Compound; Symmetry; System; Method; Remark; E_f [eV atom⁻¹]
cesium silver chloride CsAgCl2; Cmcm; -; revPBE+D3(BJ); -; -1.33
HfSSe; -; sheet; DFT-PBEsol; -; -1.45
ordered As0.5P1.5Ga0.5Al0.5; P3m1; -; DFT-PBE; -; -0.15
ordered Sn0.5Ge0.5; P6_3/mmc; -; DFT-PBEsol; -; 0.14
ordered GaTe0.25Se0.5S0.25; R3m; -; PBE+D3(BJ); -; -0.50
hafnium tantalum carbide HfTaC2; P2/m; P2/m configuration; DFT-r2SCAN; -; -1.00
NbSSe; P3m1; -; PET-OMat-S (machine-learned potential); doubtful: it includes the strain energy of another functional's geometry; -0.90
GaAlNP; Pmm2; -; SevenNet-0 (machine-learned potential); -; -0.45
NbCoAl2; I-4m2; -; PET-OMat-S (machine-learned potential); -; -0.24
ordered PbS0.75Se0.25; R-3m; -; DFT-PBEsol; -; -0.55
ordered In0.75Ga0.25Te0.5Se0.5; P3m1; -; optB88-vdW; doubtful: it includes the strain energy of another functional's geometry; -0.41
ordered Sn0.25Ge0.25Si0.5O2; Cmm2; -; DFT-PBE; -; -2.00
Al2In2NAs3; Pm; -; PET-OMat-S (machine-learned potential); -; -0.29
barium tin zirconium oxide BaSnZr2O6; Pmm2; -; DFT-PBEsol; -; -2.96
NbSiC2; P6_3mc; -; DFT-r2SCAN; -; 0.03
ordered Zn0.5Cd0.5Ga2Se4; C2; -; DFT-PBE; doubtful: it includes the strain energy of another functional's geometry; -0.62
ordered Sn0.5Ge0.25Si0.25O2; C2; -; PBE+D3; doubtful: it includes the strain energy of another functional's geometry; -1.76
lead hafnium tin oxide Pb3Hf2SnO9; P4mm; -; DFT-PBE; doubtful: it includes the strain energy of another functional's geometry; -2.11
Hg3SSe2; Imm2; -; DFT (LDA); -; -0.22
intermetallic LiCu2; P6/mmm; -; PET-OMat-S (machine-learned potential); -; 0.01
Pb3SSe2; I4/mmm; -; DFT-PBEsol; -; -0.54
SrV4O10; P-1; -; PBE+U; -; -2.60
ordered Sn0.25Ge0.75Se; Cmmm; -; DFT-PBEsol; -; -0.32
intermetallic Ag2AuSn; Pmm2; -; DFT-PBEsol; -; -0.08